Simulation summary

crystal; space group; functional; remark; energy of mixing from Ge4SSe3 and Ge4STe3 in the Pm structure [meV/atom]
ordered GeS0.25Te0.5Se0.25; Pm, #6; rVV10; doubtful: the cell and its end members may not have kept one structure; 26.93
Ge4STeSe2; Pm; r2SCAN+rVV10; doubtful: the cell and its end members may not have kept one structure; 10.29